Simulation summary

crystal	symmetry	case	theory	result
ErAuO2	R-3m	-	r2SCAN meta-GGA	K0 134 GPa
Cu2WO4	Pbcn	-	r2SCAN meta-GGA	density 7.03 g/cc; signed distance to the hull of all other phases (positive above) 24 meV atom⁻¹; cohesive energy (E_coh) 5.39 eV atom⁻¹
CuSiB6	Cmce	-	r2SCAN meta-GGA	magnetic moment 0.00 μ_B/atom
Be5Sb2Te4	I41/amd	hydrogen interstitial (H_{i})	the study of a defect (r2SCAN+rVV10, against HSE06's band edges)	formation energy of the defect with the Fermi level at mid-gap, under growth conditions that favour it 1.57 eV
Mo6BiY11Ba18O54	P-1	-	r2SCAN meta-GGA	calculated VBM–CBM gap 0.35 eV
tantalum triselenide (100)	P21/m	-	r2SCAN+rVV10	surface energy 0.31 J/m2
Cr2B9P13	P3m1	-	HSE06 hybrid DFT	HSE06 bulk modulus 171 GPa; G_HSE06 151 GPa; elastic modulus E at the HSE06 level 350 GPa
CaRuO4	Pbcn	-	r2SCAN meta-GGA	site magnetic moment (max.) 0.84 Bohr magnetons; saturation magnetisation μ_0M_s 0.00 T; E(lowest non-FM order) − E(FM) -18 meV per magnetic atom
ScZr5O6	P-62m	-	r2SCAN meta-GGA	volume per atom 12.8 Å^3/atom
Zr2WRu5B2	P4/mbm	(111) surface	r2SCAN meta-GGA	surface energy 3.08 J/m2
Al4Ba	I4/mmm	-	r2SCAN meta-GGA	K0 54 GPa
AlGaS3	Pnma	-	r2SCAN+rVV10	shear modulus G 28 GPa; Young's modulus (Y) 69 GPa
SnInCo3S2	R-3m	-	r2SCAN meta-GGA	K0 114 GPa
IrSnZnMgSbO8 (100)	P21	-	r2SCAN meta-GGA	surface energy 0.47 J/m2
SrB2O3F2	P321	-	r2SCAN meta-GGA	formation enthalpy -3.16 eV atom⁻¹
Ag2Ca3	R-3	-	BEEF-vdW	formation enthalpy -0.31 eV atom⁻¹